Computed values

Calculations on the reaction RuO4 → RuO4* (between the inhibitors) at a full inhibitor layer of butylamine (bound by BuNH2 → C4H10N* + ½ H2; 6.1 per nm²) on clean Cu(111) surface (1.48 nm² cell) with rev-vdW-DF2//r²SCAN+rVV10 (remark: not checked against measurements; the top may be a constrained point on the way into the layer) yield a transition-state energy (relative to the separated reactants) of 1.04 eV. Calculations on Hf0.5Zr0.5O2 (polar orthorhombic, No. 29) doped with Lu and Ta on 12.5% and 12.5% of the cation sites respectively (stress-free, one quasi-random Hf12Zr12Lu4Ta4O64 cell, uniform polarization reversal with the polar and spacer layers swapping roles) with r²SCAN+rVV10 yield a mean travel of the anions relative to the cations of 0.573 Å and an effective charge of an anion over its travel of -1.96 e. Calculations on the gas-phase abstraction reaction of TaF5 with CH3 to give TaF4 and CH3F with PW6B95-D3(BJ)//ωB97X-D3(BJ) (remark: the same calculation in ωB97M-V missed its lab check on transition metals' reaction enthalpies; strong spin-orbit coupling is left out) yield a reaction enthalpy at 298 K of 105.9 kJ/mol. With r²SCAN+rVV10, we obtain for a 5-atom Mo nanocluster on the hydroxylated α-Al2O3(0001) surface carrying 15.3 bridging OH per nm² (lowest heaped or upright form) a shortest Mo-Mo distance within the cluster of 2.25 Å, a shortest distance to a surface O atom of 2.23 Å, a net Bader charge on the cluster of 0.20 e, a net Hirshfeld spin moment on the cluster of 1.7 μB and an adhesion energy against the free cluster frozen in this shape (positive if bound) of 3.34 eV.